Within r2SCAN, intermetallic Ba₃Zn₂Ga (C2/c) is found to have a Vzz at the Zn nucleus of -6.36 ×10²¹ V/m², a zinc electric field gradient (EFG) asymmetry parameter of 0.26, a Zn NQCC (absolute value) of 18.8 MHz, a frequency of the uppermost Zn NQR line of 5.55 MHz, a Vzz at the Ga nucleus of -5.86 ×10²¹ V/m² and a gallium electric field gradient (EFG) asymmetry parameter of 0.80. the potassium zinc germanide KZn₂Ge₂ (I4/mmm) was studied in r2SCAN, where its Vzz at the K nucleus equals 0.77 ×10²¹ V/m², its potassium electric field gradient (EFG) asymmetry parameter equals 0.00, its K NQCC (absolute value) equals 1.13 MHz, its frequency of the uppermost K NQR line equals 0.565 MHz, its Vzz at the Zn nucleus equals -2.23 ×10²¹ V/m² and its zinc electric field gradient (EFG) asymmetry parameter equals 0.00. the cesium silver niobium bromide CsAg₂NbBr₈ (P1̄) was studied in r2SCAN+rVV10, where its Vzz at the Nb nucleus equals 3.24 ×10²¹ V/m², its niobium electric field gradient (EFG) asymmetry parameter equals 0.72, its Nb NQCC (absolute value) equals 25.1 MHz and its frequency of the uppermost Nb NQR line equals 4.00 MHz. SrMg2Zn2Si2 (R-3m) was studied in r2SCAN, where its Vzz at the Sr nucleus equals -0.97 ×10²¹ V/m², its strontium electric field gradient (EFG) asymmetry parameter equals 0.00, its Sr NQCC (absolute value) equals 7.17 MHz, its frequency of the uppermost Sr NQR line equals 1.19 MHz, its Vzz at the Mg nucleus equals -0.20 ×10²¹ V/m² and its magnesium electric field gradient (EFG) asymmetry parameter equals 0.00. Within r2SCAN, intermetallic CaSc₂Ga₆ (P6/mmm) is found to have a Vzz at the Ca nucleus of 0.03 ×10²¹ V/m², a Vzz at the Sc nucleus of -0.76 ×10²¹ V/m², a scandium electric field gradient (EFG) asymmetry parameter of 0.00, a Sc NQCC (absolute value) of 4.04 MHz, a frequency of the uppermost Sc NQR line of 0.866 MHz and a Vzz at the Ga nucleus of 4.71 ×10²¹ V/m². Within r2SCAN+rVV10, defect chalcopyrite CdAl₂Te₄ (I4̄) is found to have a Vzz at the Cd nucleus of 1.36 ×10²¹ V/m², a cadmium electric field gradient (EFG) asymmetry parameter of 0.00, a Vzz at the Te nucleus of -21.9 ×10²¹ V/m² and a tellurium electric field gradient (EFG) asymmetry parameter of 0.51. Within r2SCAN+rVV10, RbZnSbTe₃ (Cmcm) is found to have a Vzz at the Rb nucleus of 1.20 ×10²¹ V/m², a rubidium electric field gradient (EFG) asymmetry parameter of 0.07, a Rb NQCC (absolute value) of 3.88 MHz, a frequency of the uppermost Rb NQR line of 1.94 MHz, a Vzz at the Zn nucleus of -2.39 ×10²¹ V/m² and a zinc electric field gradient (EFG) asymmetry parameter of 0.43. ordered Hf₀.₅Ti₂.₅C₂ (C2/m) was studied in r2SCAN, where its Vzz at the Hf nucleus equals 3.07 ×10²¹ V/m², its hafnium electric field gradient (EFG) asymmetry parameter equals 0.21, its Hf NQCC (absolute value) equals 250 MHz and its frequency of the uppermost Hf NQR line equals 53.3 MHz. LiEuSiO₄ (P2₁/c) was studied in r2SCAN, where its Vzz at the Li nucleus equals -0.184 ×10²¹ V/m², its lithium electric field gradient (EFG) asymmetry parameter equals 0.12, its Li NQCC (absolute value) equals 0.178 MHz, its frequency of the uppermost Li NQR line equals 0.089 MHz, its Vzz at the Si nucleus equals 2.05 ×10²¹ V/m² and its silicon electric field gradient (EFG) asymmetry parameter equals 0.39. Within r2SCAN+rVV10, the actinium tin chloride Ac₂SnCl₂ (P3̄m1) is found to have a Vzz at the Ac nucleus of 2.13 ×10²¹ V/m², an actinium electric field gradient (EFG) asymmetry parameter of 0.00, a Vzz at the Sn nucleus of -0.038 ×10²¹ V/m², a tin electric field gradient (EFG) asymmetry parameter of 0.00, a Vzz at the Cl nucleus of -0.107 ×10²¹ V/m² and a chlorine electric field gradient (EFG) asymmetry parameter of 0.00. Within r2SCAN, the yttrium magnesium scandium sulfide Y₃MgSc₃S₈ (R3̄m) is found to have a Vzz at the Sc nucleus of 0.15 ×10²¹ V/m², a scandium electric field gradient (EFG) asymmetry parameter of 0.44, a Sc NQCC (absolute value) of 0.790 MHz and a frequency of the uppermost Sc NQR line of 0.166 MHz. Within r2SCAN, intermetallic Sr₂IrPtZn₆ (Fm3̄m) is found to have a Vzz at the Sr nucleus of 0.00 ×10²¹ V/m², a Vzz at the Ir nucleus of 0.00 ×10²¹ V/m², a Vzz at the Pt nucleus of 0.00 ×10²¹ V/m², a Vzz at the Zn nucleus of -14.9 ×10²¹ V/m², a zinc electric field gradient (EFG) asymmetry parameter of 0.00 and a Zn NQCC (absolute value) of 43.8 MHz.